Simulation summary

formula & space group & case & theory & mean atomic volume [Å3/atom] \\
\hline
rhombohedral PtPdCoNi₃ & R3m, #160 & - & EAM (force field) & 12.2 \\
rhombohedral Pb₅Se₄Te & R3̄m, #166 & -1% biaxial strain in the (0001) plane & HISS+SOC & 29.5 \\
tetragonal Au₄In₂Sn₃BiSb₂ & I4̄2m, #121 & - & r2SCAN+SOC & 25.7 \\
rhombohedral MgSnTe₂ & R3̄m, #166 & - & r²SCAN & 29.6 \\